Calculated properties

When individual Hf atom on a free-standing 1H-MoSe2 monolayer in which O occupies one Se site of the upper Se plane (where the adatom comes to rest from above, 2D periodic sheet model with 81 atoms) is calculated with HSE06+rVV10 on r2SCAN+rVV10 geometries, the highest filled level relative to the vacuum (on the atom's side) is -4.56 eV and the lowest empty level relative to the vacuum (on the atom's side) is -3.76 eV.
When one Zr atom on free-standing monolayer 1T-PtS2 with two S vacancies, one in each face and as close as they can be (where it lands, in a periodic sheet of 46 atoms) is calculated with r2SCAN+rVV10, the highest filled level relative to the vacuum (on the atom's side) is -5.68 eV and the lowest empty level relative to the vacuum (on the atom's side) is -4.43 eV.
When Re adatom on a free-standing 1H-WS2 monolayer with a nearest-neighbour S divacancy in the top layer (where the adatom comes to rest from above, 2D periodic sheet model with 79 atoms) is calculated with HSE06+rVV10 on r2SCAN+rVV10 geometries, the highest filled level relative to the vacuum (on the atom's side) is -5.68 eV and the lowest empty level relative to the vacuum (on the atom's side) is -4.33 eV.
When one yttrium atom on an unsupported 1T-HfSe2 monolayer with two selenium vacancies, one on each side, at the closest possible distance (adsorbed state, 46-atom supercell of the sheet) is calculated with r2SCAN+rVV10 (remark: the spin state depends on the k-mesh), the highest filled level relative to the vacuum (on the atom's side) is -4.29 eV and the lowest empty level relative to the vacuum (on the atom's side) is -4.15 eV.
We ran r2SCAN+rVV10 on a lone indium (In) atom on free-standing pristine monolayer 1H-MoS2, lattice stretched 6% in both in-plane directions (adsorbed state, 81-atom supercell of the sheet) (remark: the spin state depends on the k-mesh) and found that its highest filled level relative to the vacuum (on the atom's side) is -5.04 eV and its lowest empty level relative to the vacuum (on the atom's side) is -4.89 eV.
We ran r2SCAN+rVV10 on single Re atom on suspended h-BN monolayer containing one Stone-Wales (5-7-7-5) defect (where the adatom comes to rest from above, 2D periodic sheet model with 72 atoms) and found that its highest filled level relative to the vacuum (on the atom's side) is -4.33 eV and its lowest empty level relative to the vacuum (on the atom's side) is -2.72 eV.